Simulation summary

HSE predicts that the (10-10) surface of In3Se (space group R-3m) (5.7 Å film) (remark: doubtful: it includes the strain energy of another functional's geometry) has a specific surface energy of 0.34 J/m^2.
GGA-PBEsol predicts that the (100) surface plane of Zr₂TiRuN₄ (space group P2₁/m) (d_slab = 10.2 Å) has a specific surface energy of 2.39 J/m^2.
r²SCAN gives the (001) surface of Y2Sb (space group P4/nmm) (8.4 Å film) a specific surface energy of 0.86 J/m^2.
r²SCAN+D3(BJ)+SOC gives the (110) surface of LaAu2 (space group Imma) (9.8 Å film) (remark: doubtful: it includes the strain energy of another functional's geometry) a specific surface energy of 1.32 J/m^2.